Computed values

r2SCAN+SOC run on tetragonal MnAu5Zn4 (P4/mmm, no. 123) finished: orbital moments (spins along c, Mn) = 0.002 μB, orbital moments (spins along a, Mn) = -0.007 μB
r2SCAN meta-GGA run on Ho5Au2Sb (I4/mcm), 197Au Mössbauer spectrum finished: quadrupole splitting (Au) = -1.91 mm/s, field gradient Vzz (Au) = -16.7 ×10²¹ V/m², field gradient's asymmetry (Au) = 0.70
r2SCAN meta-GGA run on tetragonal Ca5Sn2As (I4/mcm, no. 140) finished: net moment = 0.0 μB per atom
r2SCAN meta-GGA run on YPtP (P-6m2) finished: lowest plasmon = 15.87 eV, width of hyperbolic range = 0.00 eV
r2SCAN+SOC run on Cr4Mn (I4/m) finished: magnetic anisotropy constant = -0.0005 MJ/m³, magnetic anisotropy energy = 0.00 meV per magnetic atom
r2SCAN meta-GGA run on cubic Ba2AmOsO6 (Fm-3m, no. 225), 189Os Mössbauer spectrum finished: quadrupole coupling (Os) = 5.01 mm/s, field gradient Vzz (Os) = 7.03 ×10²¹ V/m², field gradient's asymmetry (Os) = 0.00
rev-vdW-DF2 run on tetragonal LaAuSb2 (P4/nmm, no. 129) finished: bulk modulus = 70 GPa
r2SCAN+SOC run on orthorhombic Sc6MnGa5 (Immm, no. 71) finished: orbital moments (spins along a, Mn) = 0.020 μB, orbital moments (spins along b, Mn) = 0.011 μB
r2SCAN+SOC run on monoclinic Ni5Pt2 (C2/c, no. 15) finished: magnetic anisotropy constant = 1.96 MJ/m³, magnetic anisotropy energy = 0.21 meV per magnetic atom, magnetic anisotropy field = 7.6 T, magnetic hardness parameter = 2.43, bound on the energy product = 83 kJ/m³
r2SCAN meta-GGA run on tetragonal Ca2TaPt3Ge4 (P-4m2, no. 115) finished: field gradient Vzz (Ta) = 3.68 ×10²¹ V/m²
r2SCAN meta-GGA run on orthorhombic La2Ir2Cu (Immm, no. 71), 193Ir Mössbauer spectrum finished: quadrupole splitting (Ir) = 6.38 mm/s, field gradient Vzz (Ir) = 38.8 ×10²¹ V/m², field gradient's asymmetry (Ir) = 0.64
r2SCAN+rVV10 run on triclinic ZnAl2TeSe3 (P1, no. 1) finished: rms displacement along one axis at 0 K (Zn) = 0.049 Å, rms displacement along one axis at 0 K (Al) = 0.053 Å, rms displacement along one axis at 0 K (Te) = 0.039 Å, rms displacement along one axis at 0 K (Se) = 0.044 Å
r2SCAN with HSE06 band edges run on trigonal Ba5Pt2O9 (P321, no. 150), O_{i} (remark: further charges may be stable) finished: transition level above valence band (0/-2) = 1.40 eV, transition level below conduction band (0/-2) = 2.28 eV
r2SCAN+SOC run on orthorhombic V12CrGe3 (Pmmm, no. 47) finished: magnetic anisotropy constant = 0.0092 MJ/m³, magnetic anisotropy energy = 0.012 meV per magnetic atom
r2SCAN+SOC run on CuAuSe4 (P21/m), electrons (remark: The undoped crystal's own electrons and holes change the coefficient by 10 μV/K or more up to 10¹⁸ per cm³ at 300 K, up to 10¹⁹ at 600 K and up to 10²⁰ at 900 K, and the second set's often at heavier doping and lower temperature too. Those values hang on the gap, and on giving electrons and holes the same relaxation time. r2SCAN usually makes a gap too narrow. HSE06 gives these bands a gap of 0.52 eV) finished: highest power factor over relaxation time (with a coefficient of at least 100 microvolt per K, 300 K) = 4.4 ×10¹⁰ W/(m K² s)
r2SCAN meta-GGA run on tetragonal HfTiCu3 (P4/nmm, no. 129) finished: electrons outside the atoms per formula unit = 0.09
r2SCAN meta-GGA run on monoclinic Ba8Au2Ga (Cm, no. 8) finished: quadrupole coupling size (Ga) = 11.0 MHz, highest NQR line (Ga) = 5.69 MHz
r2SCAN+SOC run on tetragonal Cr2FeNi9 (P4/mmm, no. 123) finished: orbital moments (spins along c, Cr) = 0.010 μB, orbital moments (spins along c, Fe) = 0.050 μB, orbital moments (spins along a, Cr) = 0.011 μB, orbital moments (spins along a, Fe) = 0.048 μB
r2SCAN+rVV10 run on SbS glass (atomic ratio Sb:S = 32:68) finished: mean coordination = 2.360, formation energy = -0.150 eV/atom
r2SCAN meta-GGA run on orthorhombic Sc5Ir2Au2 (Cmce, no. 64) finished: quadrupole coupling size (Au) = 222 MHz, highest NQR line (Au) = 112 MHz
r2SCAN+SOC run on tetragonal Co2TiIn (P4/mmm, no. 123) finished: orbital moments (spins along c, In) = -0.002 μB, orbital moments (spins along a, In) = 0.002 μB
r2SCAN+rVV10 run on monoclinic Ag2InGaTe2Se2 (C2, no. 5) finished: rms displacement along one axis at 0 K (Ag) = 0.057 Å, rms displacement along one axis at 0 K (In) = 0.044 Å, rms displacement along one axis at 0 K (Ga) = 0.047 Å, rms displacement along one axis at 0 K (Te) = 0.043 Å, rms displacement along one axis at 0 K (Se) = 0.047 Å
r2SCAN+SOC run on tetragonal CaV2Ir2 (I4/mmm, no. 139) finished: magnetic anisotropy constant = 7.69 MJ/m³, magnetic anisotropy energy = 2.2 meV per magnetic atom
r2SCAN+SOC run on Rb2GdYS4 (P-3m1) finished: magnetic anisotropy constant = 0.011 MJ/m³, magnetic anisotropy energy = 0.015 meV per magnetic atom